DFT results

Formula, Space group, Functional, net magnetization [μB/atom]
Mn₆V₃C, No. 139, r2SCAN meta-GGA, 0.00
ZnFe₆, No. 148, r2SCAN meta-GGA, 2.20